Simulation summary

Crystal & Space group & Functional & Remark & Debye temperature from elastic wave velocities [K] \\
\hline
monoclinic GePbSi & C2/m, #12 & DFT (PBEsol) & - & 232.5 \\
cubic AgCaCuY & F$\bar{4}$3m, #216 & DFT (PBEsol) & - & 261.3 \\
tetragonal Ba$_2$Ca$_4$HfO$_8$ & I4/mmm, #139 & DFT (PBEsol) & - & 403.2 \\
orthorhombic Hg$_2$SeTe$_3$Zn$_2$ & Pmm2, #25 & Stillinger-Weber (force field) & - & 173.1 \\
L10 PtV & - & DFT (PBEsol) & - & 451.7 \\
Pd2CuSn & I4/mmm & DFT (PBEsol) & - & 278.2 \\
rhombohedral Ca$_4$ClIP$_2$ & R$\bar{3}$m, #166 & hybrid DFT (HSE06) & - & 299.0 \\
tetragonal Ba$_2$Ga & I4/mmm, #139 & hybrid DFT (HSE06) & - & 145.2 \\
rhombohedral IrKSe$_2$ & R$\bar{3}$m, #166 & DFT (PBEsol) & - & 256.1 \\
tetragonal AgAuMg$_2$ & P4/mmm, #123 & PET-OMAD-S (machine-learned potential) & - & 244.2 \\
Ba4NaCuO6 & C2/m & MACE-MPA-0 (machine-learned potential) & - & 302.3 \\
RuRhGa2 & P4/mmm & DFT (r2SCAN) & - & 435.8 \\
CSi11 & Pmm2 & DFT (PBEsol) & - & 648.6 \\
orthorhombic BeSeTe$_3$Zn$_3$ & Amm2, #38 & DFT (PBEsol) & - & 257.2 \\
CaFeBiHfO6 & R3 & MACE-MPA-0 (machine-learned potential) & not the ground state & 360.0 \\
orthorhombic GaV$_5$ & Cmmm, #65 & DFT (PBEsol) & - & 424.9 \\
monoclinic Au$_5$Ir$_2$ & C2/m, #12 & DFT (PBEsol) & - & 193.8 \\
orthorhombic IrN$_2$RhSr$_2$ & Pmmm, #47 & DFT (PBEsol) & - & 338.4 \\
tetragonal AlLiS$_4$Zn$_2$ & I$\bar{4}$2m, #121 & DFT (PBEsol) & - & 369.7 \\
rhombohedral BeCs$_4$P$_2$ & R$\bar{3}$m, #166 & hybrid DFT (HSE06) & - & 133.6 \\
ZrCuAl2 & P4/mmm & HISS & - & 507.2 \\
monoclinic As$_3$Ba$_2$BiFe$_2$Rh$_2$ & C2, #5 & DFT (PBEsol) & - & 255.6 \\
tetragonal BrCdClO$_2$Sr$_2$ & I4mm, #107 & DFT (PBEsol) & - & 267.7 \\
triclinic OSSb$_2$Se & P1, #1 & DFT (PBEsol) & - & 182.8 \\